crystal; symmetry; case; method; remark; substitution energy [eV]
CdZn3Se4; Pmm2; In substituting for Zn (site 2 of 2), 1 in 12; optB88-vdW; doubtful: it includes the strain energy of another functional's geometry; 1.16